Calculated properties

## monoclinic B3 In1 P4 in Cm
DFT (PBEsol) results
DOS near E_F (about ±0.2 eV): 0.101 states/eV per atom

## rhombohedral Ca2 Ga1 O6 Pt1 in R-3
r2SCAN meta-GGA results
DOS near E_F (about ±0.2 eV): 0.517 states/eV per atom

## MgMoRh2 in P4/mmm
LAK results
DOS near E_F (about ±0.2 eV): 0.649 states/eV per atom

## YIr2GeP in I4mm
DFT (PBEsol) results
DOS near E_F (about ±0.2 eV): 0.346 states/eV per atom
Hill-averaged shear modulus G_H: 91.32 GPa
polycrystalline Young's modulus (Hill): 235.3 GPa
elastic modulus C11: 319.1 GPa
elastic modulus C12: 130.1 GPa
elastic modulus C13: 118.8 GPa